DFT results

Al (Fm-3m), cleavage fracture on a (111) plane decorated with Pb_Al substitutional defects, Γ_Pb = 3.63 nm⁻² (1 per 4 primitive 2D cells), cell charge q = 0, cleaved between atomic planes spaced by 2.30 Å
functional: r²SCAN+rVV10 on r²SCAN geometries
remark: not checked against measurements
change in the work of rigid separation from the pure host value, per lead atom: -1.02 eV
ideal cleavage strength (rigid separation, estimated at the opening where the r2SCAN stress peaks): 8.86 GPa
estimated change in peak cohesive stress (σ_max − σ_max,pure)/σ_max,pure at the r2SCAN peak-traction opening: -36.7 %